Calculated properties

4H-CSi, pair made of a magnesium-on-silicon substitution and antisite silicon on the carbon sublattice (Mg_Si–Si_C), 4H polytype, charge +1, spin 1/2, on the hexagonal site of Si and the quasi-cubic site of C, about Cs symmetry, nucleus: Si with 3 Si at 2.30 to 2.47 Å, 2 C at 2.31 to 2.33 Å and 1 Mg at 2.46 Å, part of the defect and with the most spin; PBEsol on HSE06 geometries (remark: this charge is never the stable one; the isotropic part lacks core polarization); isotropic hyperfine interaction with the ²⁹Si nucleus 13.2 MHz; axial component b of the ²⁹Si hyperfine tensor (A∥ = a + 2b) -19.5 MHz
diamond cubic Si in Fd-3m, Ga on Si's site next to Pt on Si's site, charge 0, spin 1/2, about Cs symmetry, nucleus: Si with 4 Si at 2.35 to 2.36 Å, 5.88 Å from the atom with the most spin, mean of 2 alike; DD-PBE0 on HSE06 geometries (remark: the isotropic part lacks core polarization); isotropic hyperfine interaction with the ²⁹Si nucleus -20.1 MHz; axial component b of the ²⁹Si hyperfine tensor (A∥ = a + 2b) -3.88 MHz